Simulation summary

NH4BC4N4 (No. 88) was studied in r²SCAN+rVV10, where its energy spacing of the two uppermost valence bands equals 0.00 eV.

K5(PO4)F2 (No. 38) was studied in r2SCAN meta-GGA, where its energy spacing of the two uppermost valence bands equals 0.00 eV.

Mg3ZnSe4 (No. 215) was studied in r²SCAN+rVV10, where its energy spacing of the two uppermost valence bands equals 0.00 eV.

Within r²SCAN+rVV10, KGaSb4 (Pnma) is found to have an energy spacing of the two uppermost valence bands of 0.02 eV.

Within r2SCAN meta-GGA, Na2Li3CuO4 (C2/m) is found to have an energy spacing of the two uppermost valence bands of 0.19 eV.

Within r2SCAN meta-GGA, Li3DyY2S6 (No. 12) is found to have an energy spacing of the two uppermost valence bands of 0.07 eV.

Within r²SCAN+rVV10, CsRbGeSe2S (C2/m) is found to have an energy spacing of the two uppermost valence bands of 0.05 eV.

AuIrS2 (P63/mmc) was studied in r2SCAN meta-GGA, where its energy spacing of the two uppermost valence bands equals 0.03 eV.

Within r²SCAN+rVV10, C15H10BrNO2 (Cc) is found to have an energy spacing of the two uppermost valence bands of 0.01 eV.

Within r²SCAN+rVV10, NbSeI3 (No. 15) is found to have an energy spacing of the two uppermost valence bands of 0.00 eV.

Cs2KAuO2 (No. 136) was studied in r²SCAN+rVV10, where its energy spacing of the two uppermost valence bands equals 0.11 eV.

Within r²SCAN+rVV10, H9Si3N (No. 2) is found to have an energy spacing of the two uppermost valence bands of 0.27 eV.

Zr3Ni4Bi4 (I-42m) was studied in r2SCAN meta-GGA, where its energy spacing of the two uppermost valence bands equals 0.14 eV.

Within r²SCAN+rVV10, alpha-Cs3Sb2Cl9 (No. 164) is found to have an energy spacing of the two uppermost valence bands of 1.96 eV.

Within r²SCAN+rVV10, C11H10N2O5 (No. 2) is found to have an energy spacing of the two uppermost valence bands of 0.00 eV.

Within r2SCAN meta-GGA, Sr2CaAlO4F (No. 69) is found to have an energy spacing of the two uppermost valence bands of 0.03 eV.

Within r2SCAN meta-GGA, FrNaH2 (No. 129) is found to have an energy spacing of the two uppermost valence bands of 0.80 eV.

Rb2InGaF6 (R-3) was studied in r2SCAN meta-GGA, where its energy spacing of the two uppermost valence bands equals 2.98 eV.

BaSbF7 (P-1) was studied in r2SCAN meta-GGA, where its energy spacing of the two uppermost valence bands equals 0.15 eV.

NASICON-type NaTi2(PO4)3 was studied in r2SCAN meta-GGA, where its energy spacing of the two uppermost valence bands equals 0.09 eV.

C15H7NO3S (No. 2) was studied in r²SCAN+rVV10, where its energy spacing of the two uppermost valence bands equals 0.07 eV.

Rb2NaRhF6 (No. 225) was studied in r2SCAN meta-GGA, where its energy spacing of the two uppermost valence bands equals 0.00 eV.

Within r2SCAN meta-GGA, Y2O2S (No. 71) is found to have an energy spacing of the two uppermost valence bands of 1.14 eV.

C11H14Ag2I3NS2 (No. 2) was studied in r²SCAN+rVV10, where its energy spacing of the two uppermost valence bands equals 0.04 eV.